Simulation summary

[HSE06] Ni10Ag2ZnSb3 (Pmm2), close pair (remark: doubtful: it includes the strain energy of another functional's geometry): interaction energy of the pair (negative for attraction) = -0.793 eV
[PBEsol] Ba2ZnSi2SO6 (P1), near configuration: interaction energy of the pair (negative for attraction) = 0.819 eV
[r2SCAN+rVV10] Ga6Al2P2SiSb5 (Amm2), two widely spaced dopants: interaction energy of the pair (negative for attraction) = 0.070 eV
[PBEsol] Mn6Co2Al7Ge (I4mm), pair arrangement: intermediate (remark: doubtful: the reference from which the result counts may be unsound): interaction energy of the pair (negative for attraction) = 0.191 eV
[HSE06] Zn2Au10Ga9Sb9 (P3), two widely spaced dopants (remark: doubtful: it includes the strain energy of another functional's geometry): interaction energy of the pair (negative for attraction) = -0.183 eV
[r2SCAN] Fe8Al5ZnGe2 (Amm2), near configuration (remark: doubtful: the cells may be in different spin or electronic states, so their differences needn't come from the stated change): interaction energy of the pair (negative for attraction) = 0.486 eV
[PBEsol] Y7RuO12 (P1), pair arrangement: intermediate (remark: doubtful: the cells may differ in a second way, such as a distortion that only some of them made, so their differences needn't come from the stated change): interaction energy of the pair (negative for attraction) = 0.172 eV
[PBEsol] Al16P10SiAs5 (P1), pair arrangement: intermediate (remark: doubtful): interaction energy of the pair (negative for attraction) = -0.121 eV
[BLYP] WV2O5N (Pc), two widely spaced dopants (remark: doubtful: it includes the strain energy of another functional's geometry): interaction energy of the pair (negative for attraction) = -0.016 eV
[PBEsol] Mg2Ag2Ga2Se5I (P1), near configuration (remark: doubtful): interaction energy of the pair (negative for attraction) = -0.452 eV
[PET-MAD-S 1.6 (machine-learned potential)] Ge2MgSb7Te14 (Pm), near configuration (remark: doubtful: it includes the strain energy of another functional's geometry): interaction energy of the pair (negative for attraction) = 0.197 eV
[SevenNet-l3i5 (machine-learned potential)] Si10C9Br (Cm), close pair (remark: doubtful: the cells may differ in a second way, such as a distortion that only some of them made, so their differences needn't come from the stated change): interaction energy of the pair (negative for attraction) = 0.991 eV
[HSE06] HfSc8Ge3N3 (P1), near configuration (remark: doubtful: it includes the strain energy of another functional's geometry): interaction energy of the pair (negative for attraction) = 0.291 eV
[r2SCAN+rVV10] Na8SbSe7 (P-6m2), near configuration (remark: doubtful): interaction energy of the pair (negative for attraction) = -0.195 eV
[r2SCAN+D3(BJ)-ATM] Ca3Ti5SbO12 (Cm), near configuration (remark: doubtful: it includes the strain energy of another functional's geometry): interaction energy of the pair (negative for attraction) = -1.163 eV
[mBEEF] Nb7B6S (C2), pair arrangement: intermediate (remark: doubtful: it includes the strain energy of another functional's geometry): interaction energy of the pair (negative for attraction) = 0.412 eV